Computed values

At the HSE06 level, a neutral Ca vacancy (next to 6 Ca and 6 Sr) in Sr2Ca4La (P3m1) (28-atom cell, from the pure elements) (remark: doubtful: it includes the strain energy of another functional's geometry) shows an E_f of 1.14 eV.
At the r²SCAN+rVV10 level, neutral V_N (site 3 of 4) in ScAlN₂ (P2/m) (32-atom cell, from the pure elements) shows an E_f of 4.30 eV.
At the r2SCAN level, neutral Co_Cu in NbCo₄Cu (F4̄3m) (24-atom cell, from the pure elements) shows an E_f of -0.08 eV.
At the r2SCAN level, neutral Nᵢ in Rh₄Cu₅ (I4/mmm) (27-atom cell, Rh-rich) shows an E_f of 1.10 eV.
According to r²SCAN+rVV10, neutral V_Mg (site 1 of 2) in Mg₂Zn₆S₇Se (Cm) (32-atom cell, from the pure elements) (remark: doubtful: it includes the strain energy of another functional's geometry) has an E_f of 6.00 eV.
According to PBEsol+D3(BJ), a neutral H interstitial in BeO (P63/m) (36-atom cell, Be-rich) (remark: doubtful: it includes the strain energy of another functional's geometry) has an E_f of 2.27 eV.
According to LDA, neutral V_S (next to 4 Ni) in CoNi₅S₈ (I4̄m2) (28-atom cell, from the pure elements) (remark: doubtful: it includes the strain energy of another functional's geometry) has an E_f of 2.15 eV.
According to r2SCAN, neutral V_Zn (8-fold site) in CaCu₂Zn₉ (P6/mmm) (36-atom cell, from the pure elements) (remark: doubtful) has an E_f of 0.99 eV.
At the PET-OMat-S+D3(BJ) (machine-learned potential) level, neutral Se_S in a sheet of ZnPSeS₂ (30-atom cell, from the pure elements) shows an E_f of 0.44 eV.
According to vdW-DF-cx, a neutral N interstitial in Fe6GaGe (P-6m2) (24-atom cell, from the pure elements) (remark: doubtful: it includes the strain energy of another functional's geometry) has an E_f of -0.63 eV.
At the PBEsol level, a neutral Pb vacancy (site 1 of 3) in SrPb3Ti4O12 (Amm2) (40-atom cell, from the pure elements) shows an E_f of 4.00 eV.
At the SevenNet-l3i5 (machine-learned potential) level, neutral V_Te (next to 2 Pb and 4 Sn) in Pb₄Sn₃Te₇ (P1̄) (28-atom cell, from the pure elements) shows an E_f of 1.44 eV.
At the WC level, neutral V_Bi in Hf₆PtBi (Pm3̄) (32-atom cell, from the pure elements) (remark: doubtful: it includes the strain energy of another functional's geometry) shows an E_f of 3.53 eV.
At the SG4 level, neutral V_Au in BaAu₃Si (R3) (35-atom cell, from the pure elements) (remark: doubtful: it includes the strain energy of another functional's geometry) shows an E_f of 0.55 eV.
At the r²SCAN+D3(BJ) level, neutral V_Te (site 5 of 5) in Sb₆STe₈ (Cm) (30-atom cell, from the pure elements) shows an E_f of 1.54 eV.
According to PBEsol, neutral Ptᵢ in Y₃Pt₁₂Ga (P4/mmm) (32-atom cell, from the pure elements) has an E_f of 3.99 eV.
According to r2SCAN, a neutral Sn vacancy (next to 4 S and 2 Se) in VSn3S6Se2 (Cm) (24-atom cell, from the pure elements) has an E_f of 3.47 eV.
According to PBEsol, neutral Al_Y in B2 YAl (32-atom cell, Al-rich) has an E_f of 0.17 eV.
According to HSE06, neutral V_Sb (4-fold site) in MgLa₂Ni₄Sb₃ (P4̄m2) (30-atom cell, from the pure elements) (remark: doubtful: it includes the strain energy of another functional's geometry) has an E_f of 4.84 eV.
According to PBEsol, neutral V_Si (next to 4 Si) in Ge₃Si₅ (P4̄m2) (32-atom cell, Ge-rich) has an E_f of 3.26 eV.
At the PBEsol level, neutral Ga_La in La₂Ni₃GaGe₄ (P4̄m2) (30-atom cell, from the pure elements) shows an E_f of 3.40 eV.
At the r2SCAN level, a neutral Sb vacancy (site 2 of 3) in La4Ni3Sb8 (Fmm2) (30-atom cell, from the pure elements) shows an E_f of 1.15 eV.
According to HSE06, neutral V_Cu (14-fold site) in CoNi₃Cu₂Al₆ (Amm2) (24-atom cell, from the pure elements) (remark: doubtful: it includes the strain energy of another functional's geometry) has an E_f of 0.36 eV.
At the r2SCAN level, neutral Hᵢ in RbCd₄P₂As (R3̄m) (32-atom cell, from the pure elements) shows an E_f of 0.88 eV.
According to r²SCAN+D3(BJ), neutral Sbᵢ in In₅P₄Sb (Cm) (30-atom cell, from the pure elements) has an E_f of 3.59 eV.
According to r²SCAN+rVV10, neutral Ga_In (site 2 of 2) in Sc₃In₃Ga₂N₈ (C2/m) (48-atom cell, from the pure elements) (remark: doubtful: it includes the strain energy of another functional's geometry) has an E_f of -0.30 eV.
At the r2SCAN level, neutral Mo_Ti in TiMo₃S₆Se₂ (Pmm2) (48-atom cell, from the pure elements) (remark: doubtful: it includes the strain energy of another functional's geometry) shows an E_f of 0.67 eV.
At the PBEsol level, a neutral Sn vacancy in La3CoAl3Sn2 (P31m) (27-atom cell, from the pure elements) shows an E_f of 2.00 eV.
At the vdW-DF3-opt2 level, neutral V_Ag (site 1 of 4) in Ag₉Zn₂Al (P4/mmm) (24-atom cell, from the pure elements) (remark: doubtful: it includes the strain energy of another functional's geometry) shows an E_f of 0.74 eV.
According to HSE06, a neutral Ca interstitial in CaMg2PAs (P3m1) (30-atom cell, from the pure elements) (remark: doubtful: it includes the strain energy of another functional's geometry) has an E_f of 2.60 eV.
According to PBEsol, neutral V_Ag in AgCrTiS₄ (I2₁2₁2₁) (28-atom cell, from the pure elements) has an E_f of 0.60 eV.
According to SevenNet-0 (machine-learned potential), neutral V_In (site 5 of 6) in In₃NPSb (Cm) (36-atom cell, from the pure elements) has an E_f of 1.75 eV.